| crystal | space group | case | theory | remark | result |
|---|---|---|---|---|---|
| In6PAs4Sb | No. 156 | ε_[0001] = +1.2%, uniaxial | r2SCAN | - | theoretical band gap E_g 0.0 eV |
| ordered YIn0.5Ga0.5Se3 | No. 187 | at 2 gigapascals | PBEsol | - | volume 26 A^3/atom |
| FeClI | - | ultrathin sheet | PBEsol | - | magnetic moment per atom 1.3 Bohr magnetons per atom |
| LiAgSbNbO6 | R3 | - | SevenNet-l3i5+D3(BJ) (machine-learned potential) | without LO-TO splitting | highest Γ-point phonon frequency 812 1/cm |